Crystal & Case & Theory & Remark & Result \\
\hline
bare Si(100), with buckled dimers (p(2×2)) & O atom (bonded to C, and to Si of the surface) of intact adsorbed EtCOOH, coverage 0.85 per nm² & r²SCAN+rVV10 & - & d(O–C) 1.44 angstrom; d(O–Si_surf) 1.70 angstrom; Δz above the uppermost heavy atom of the adsorbate-free surface 1.3 angstrom \\
amorphous SiO$_2$ surface at a coverage of 4.1 OH per nm² & O atom (in a molecule with no bond to the surface; bonded to C; accepting 2 H bonds from O) of intact adsorbed benzaldehyde, at a coverage of 0.69/nm² & r²SCAN+rVV10 & one small patch, and a learned potential made the glass; the surface is metastable, as it has a lower form; at best metastable, as a reacted form is lower & d(O–C) 1.23 angstrom; min. accepted H-bond length (H···A, donor O) 1.70 angstrom; Δz above the uppermost heavy atom of the adsorbate-free surface -0.1 angstrom \\
Mo(110) with half a monolayer of O adsorbed at three-fold hollows in a (2×1) pattern & O atom (bonded to C, and to 2 Mo of the surface) of intact adsorbed RuCpEt(CO)2, at a coverage of 0.89/nm² & r²SCAN+rVV10 & - & d(O–C) 1.29 angstrom; distance from O to the nearest surface Mo atom 2.18 angstrom; O-Mo bond length to surface (max) 2.33 angstrom; Δz above the uppermost heavy atom of the adsorbate-free surface 0.7 angstrom \\